First-principles data

Crystal  Case  Method  Remark  QCC C_Q for Zn-67 [MHz]
amorphous InGaZnO₄ quenched at 3 K/ps  Zn atom (bonded to 4 O; 3.69 Å from the defect) at an O vacancy holding two H (charge +2; as one H on metal and a hydroxyl; the missing O was bonded to 2 In, 1 Ga and 1 Zn; nearest metals Ga at 1.9 Å, Zn at 2.1 Å, In at 2.3 Å, In at 2.5 Å and Zn at 3.3 Å)  HSE06 on r2SCAN geometries  such values missed their lab check; a learned potential made the glass  -20.6